compound; case; method; remark; core-level O 1s binding energy (from the vacuum level of the adsorbate-free surface, calibrated to one measured line) [eV]; core-level O 1s binding-energy shift (relative to the substrate's own line) [eV]; initial-state part of the O 1s shift (relative to the substrate's own line) [eV]; final-state (screening) part of the O 1s shift (relative to the substrate's own line) [eV]
surface-fluorinated monoclinic HfO2(001) bearing 7.6 bridging fluorine atoms per square nanometer; "surface O atom (bonded to 2 Hf, and to Si of the adsorbate; 0.1 Å below the adsorbate-free surface's top heavy atom) beside reacted SiF4 (split into F3Si (on Hf and O) and F (on Hf)), coverage 0.95 × 10¹⁴ cm⁻²"; r2SCAN ΔSCF on r2SCAN+rVV10 geometries; "its lab check passed, but had no case like this; one of several forms of this termination; the surface is metastable, as it has a lower form; other products may be lower"; 538.13; 1.70; 0.64; 1.06